Compound	Space group	Case	Functional	Remark	Substitution energy E_sub [eV]
InGa4Al3Sb8	Cm	Se dopant on a Sb site (Se_Sb) (site 2 of 8), substituted fraction x = 1/24	HSE	doubtful	-0.07
Pb7S2Se3Te2	P-1	Cl dopant on a Se site (Cl_Se) (site 1 of 2), substituted fraction x = 1/6	HSE	-	-0.05
TiWMo2Si8	P4/mmm	Fe substituting for Mo, 1 in 8	r²SCAN+rVV10	-	1.89
SiSb4Te7	P-3m1	Bi dopant on a Si site (Bi_Si), substituted fraction x = 1/4	optB86b-vdW	doubtful: it includes the strain energy of another functional's geometry	-0.27
stannite Ag2ZnSnTe4	-	Cd dopant on a Zn site (Cd_Zn), substituted fraction x = 1/4	LDA	doubtful: it includes the strain energy of another functional's geometry	0.05
Au	Fm-3m	Na substituting for Au, 1 in 27	HSE	-	-0.68
Zr5RuSb3	P63/mcm	Pb dopant on a Sb site (Pb_Sb), substituted fraction x = 1/12	HSE	-	0.62
ordered Ba0.75Ca0.25Mg	P4/mmm	Mn dopant on a Mg site (Mn_Mg) (9-fold site), substituted fraction x = 1/16	r²SCAN	-	0.82